Simulation summary

| Compound | System | Functional | Remark | Ga 1s BE shift (initial state only) vs. mean Ga BE of the defect-free film [eV] | Ga 1s binding energy shift without final-state effects, relative to the same atom in the absence of the defect [eV] |
|---|---|---|---|---|---|
| melt-quenched amorphous InGaZnO4 (quench rate 3 K/ps) | Ga atom (neighbours O at 1.80, 1.84 and 1.91 Å; H at 1.59 Å; nearest metal Ga at 3.02 Å; 1.59 Å from the defect) at an O vacancy holding one H (charge -1; as H on metal; the missing O was bonded to 2 Ga and 2 Zn; nearest metals Zn at 1.3 Å, Zn at 1.6 Å, Ga at 2.3 Å, In at 2.8 Å and Ga at 3.2 Å) | DFT (r2SCAN) | not checked against measurements; a learned potential made the glass; it may ionize in a larger cell; metals trap two of the electrons, and in HSE06 such forms are almost never as stable as charge +1; without the cell's charged background, about 0.2 eV higher per unit of positive charge; with the core hole its sign may differ | -0.09 | -0.12 |